Task: estimate the HSE result for the (100) surface of La3Cu in Imm2 (3.6 Å film).
Answer: work function 2.9 eV